We ran r²SCAN on a neutral vacancy on the Mg sublattice (V<sub>Mg</sub>) in rhombohedral SrMgPdZn (#160) (32-atom supercell) and found that its mean outward NN displacement Δr around the defect is -0.426 angstrom and its maximum change in position of a host atom is 1.023 angstrom. We ran PET-OMat-S (machine-learned potential) on neutral Ar at an interstitial site (Ar<sub>i</sub>) in orthorhombic Ba<sub>3</sub>Ga<sub>2</sub>Si<sub>2</sub> (#71) (35-atom simulation cell, with respect to the elemental phases) and found that its defect formation enthalpy ΔH<sub>f</sub> is 1.22 eV. When tetragonal CrRu<sub>5</sub>Al<sub>4</sub> (#123) is calculated with r²SCAN, the net magnetization is 0.11 μB per atom. When a (001)-cut slab of CuBiO<sub>3</sub> (thickness ≈ 13 Å, indices referred to the ordered cell, As substituted for the outermost Bi) is calculated with r²SCAN, the electron affinity χ is 5.90 eV. We ran PBEsol on monoclinic Ba<sub>2</sub>Zn<sub>2</sub>PAsO (#8) and found that its enthalpy of formation is -1.23 eV/atom. When a neutral Sc-on-In antisite defect (Sc<sub>In</sub>) in orthorhombic Sc<sub>2</sub>InN<sub>3</sub> (#47) (48-atom supercell) is calculated with GW (G0W0 from r2SCAN), the calculated largest gap near E<sub>F</sub> is 1.768 eV and the calculated energy of the lowest unoccupied state relative to the highest occupied state is 1.768 eV. We ran HSE06 on monoclinic sulphur trioxide (SO<sub>3</sub>) (#14) and found that its calculated largest gap near E<sub>F</sub> is 7.425 eV and its calculated energy of the lowest unoccupied state relative to the highest occupied state is 7.425 eV. When the (100) facet of monoclinic PdGeBi (#12) (13.1 Å slab) is calculated with HSE06 (remark: doubtful: it includes the strain energy of another functional's geometry), the E<sub>surf</sub> is 0.47 J/m². We ran r²SCAN on hexagonal SmPdZn (#189) and found that its net magnetization is 1.96 μB per atom. We ran HSE06 on tetragonal Ba<sub>2</sub>Au<sub>3</sub>Sn<sub>4</sub>Ge (#115) and found that its density of states within about 0.4 eV of the Fermi energy is 0.324 states/eV per atom. We ran HSE06 on a (001)-cut slab of Ca<sub>4</sub>LaSe<sub>5</sub> (parent-cubic {100} orientation, thickness of about 15 Å, with replacement of the outermost calcium by strontium) and found that its density of states within about 0.2 eV of the Fermi energy is 0.127 states/eV per atom. When rhombohedral TaTiSi<sub>2</sub> (#166) is calculated with PBEsol, the V/N is 16.3 Å³/atom.